Simulation summary

According to HSE06, the complex formed by a substitutional In atom and a substitutional Au atom (InSi–AuSi) in Si (charge +1, spin 1/2, about Cs symmetry, nucleus: Si with 4 Si at 2.33 to 2.36 Å, 6.19 Å from the atom with the most spin, mean of 2 alike) (remark: the isotropic part lacks core polarization) has a ²⁹Si principal hyperfine coupling constant (smallest in magnitude) of -1.79 MHz, a ²⁹Si principal hyperfine coupling constant (intermediate in magnitude) of -2.46 MHz and a largest-magnitude principal value of the ²⁹Si hyperfine tensor of -13.8 MHz. According to HSE06, the complex formed by interstitial F and substitutional Sc on the Si site (F_i–Sc_Si) in 4H-SiC (#186) (4H polytype, charge -1, spin 1/2, on the quasi-cubic site of Si, about C1 symmetry, nucleus: Si with 4 C at 1.87 to 1.89 Å, 4.38 Å from the atom with the most spin) (remark: this charge is never the stable one; the isotropic part lacks core polarization) has a ²⁹Si principal hyperfine coupling constant (smallest in magnitude) of -13.2 MHz, a ²⁹Si principal hyperfine coupling constant (intermediate in magnitude) of -13.7 MHz and a largest-magnitude principal value of the ²⁹Si hyperfine tensor of -24.6 MHz.